Computed values

kaliochalcite (KCu2H3O10S2) | r²SCAN | formation energy per atom -1.35 eV/atom